tetragonal SrNi₂Si₂ (space group No. 139), neutral Sr vacancy, pure-element reservoirs, 25-atom supercell | SevenNet-0 (machine-learned potential) | energy of formation: 2.7 eV
tetragonal Cs₂NaFeBr₆ (space group No. 139), neutral interstitial He, pure-element reservoirs, 30-atom supercell | HSE06 (remark: not the ground state; doubtful: it includes the strain energy of another functional's geometry) | energy of formation: 0.5 eV
triclinic YAsS₄ (space group No. 2), 2D sheet, 2L | rev-vdW-DF2 | EA: 5.4 eV
rhombohedral CoNi₂Sn₄ (space group No. 166), Ni-site Zn, on 1 of 8 sublattice sites | PBEsol | lattice constant a: 4.083 Å | unit cell dimension c: 26.44 Å | avg. dopant–NN distance (8 neighbors): 2.728 Å | ΔV/V (per-atom volumes): 1.651 %
ε-Ti₂N, neutral interstitial H, calculated in a cell of 24 atoms | LDA | density of states within about 0.4 eV of the Fermi energy: 0.499 states/eV per atom
cubic Cs₆TeSO₈F₂ (space group No. 216) | r2SCAN+rVV10 (remark: doubtful: it includes the strain energy of another functional's geometry) | alloy formation enthalpy from the P4̄3m parent compounds Cs₃TeO₄F and Cs₃SO₄F: 8.149 meV/atom
SrAg4Ge2 (space group P2/m) | r2SCAN | lattice constant a: 4.443 Å | lattice parameter b: 4.451 Å | unit cell dimension c: 7.544 Å
tetragonal Ti₈GaC₄ (space group No. 87), neutral interstitial O, pure-element reservoirs, 26-atom supercell | r2SCAN | energy of formation: -4.4 eV
orthorhombic MgTiAu₄(010) slab (space group No. 65), 12.9 Å thick film | MS-PBEl (remark: doubtful: it includes the strain energy of another functional's geometry) | surface energy: 1.7 J m⁻²
rhombohedral Ca₃Mg₇Zn₂ (space group No. 166), Zn-site Au, on 1 of 8 sublattice sites | LDA | density of states within about 0.4 eV of the Fermi energy: 0.605 states/eV per atom
monoclinic Ni₂V₂O₇ (space group No. 12) | r2SCAN+rVV10 | average electron effective mass: 1.87 m0
rhombohedral MgRh₂BiO₆ (space group No. 146), O-site N (3-fold site), on 1 of 24 sublattice sites | HSE06 (remark: doubtful: the cells may differ in a second way, such as a distortion that only some of them made, so their differences needn't come from the stated change) | substitutional energy: 3.0 eV
V3NiIr2 (space group C2/m) | SevenNet-0 (machine-learned potential) (remark: doubtful: it relaxed to a cell whose proportions differ from the given one's by over 8%) | modulus of rigidity (Hill average): 38.03 GPa | E_Hill: 107.5 GPa | largest normal-mode wavenumber at the simulation cell's Brillouin-zone center: 190.1 cm-1 | alloy formation enthalpy from the P4/mmm parent compounds VIr and VNi: 5.537 meV/atom | ν_VRH: 0.413 | isotropic aggregate VP: 4.528 km/s
MgY2Se3, (001) film, about 9 Å thick (on the ordered crystal's own axes), with Sc for the outermost Y | PBEsol+SOC | density of states within about 0.2 eV of the Fermi energy: 0.633 states/eV per atom
hexagonal ordered Hf₀.₅Ti₁.₅C (space group No. 194) | r2SCAN | density of states within about 0.4 eV of the Fermi energy: 0.581 states/eV per atom
rhombohedral Lu₈O₈H₇F (space group No. 160) | r2SCAN | formation energy from the elements: -2.7 eV/atom
monoclinic Cu₂CdSiS₃Se (space group No. 8) | PET-OMat-S (machine-learned potential) | K0: 70 GPa
tetragonal BeAgVO₄ (space group No. 82) | DSH | calculated widest band gap in the vicinity of the Fermi level: 5.303 eV | calculated E_gap (HOMO-LUMO): 5.303 eV
triclinic Bi₂Sb₄Se₉ (space group No. 2) | rev-vdW-DF2 | alloy formation enthalpy from the R3̄m parent compounds Bi₂Se₃ and Sb₂Se₃: -0.269 meV/atom
Ag2Cu4Al (space group R3m), Ni substituting for Cu (site 3 of 4), 6.25% Ni | SG4 | density of states within about 0.4 eV of the Fermi energy: 0.316 states/eV per atom
tetragonal LaYCu₂O₂Te₂ (space group No. 99), neutral Cu antisite on the Y site, pure-element reservoirs, 32-atom supercell | PBEsol | energy of formation: 6.6 eV
SrPdNiGa5 (space group Imm2), (010) surface, 17.8 Å film | HSE06 | calculated energy gap: 0.0 eV
monoclinic HgSbTeI (space group No. 8) | HSE06 | calculated Eg^dir: 1.708 eV | reciprocal of the direction-averaged inverse hole effective mass: 0.412 m0
ZrTiPt2Si2 (space group Pmc21), Cu substituting for Pt (next to 2 Pt, 4 Si, 4 Ti and 2 Zr), 1 in 8 | r2SCAN | lattice constant a: 3.850 Å | lattice parameter b: 7.426 Å | unit cell dimension c: 6.493 Å | avg. dopant–NN distance (12 neighbors): 2.762 Å | ΔV/V (per-atom volumes): -0.722 %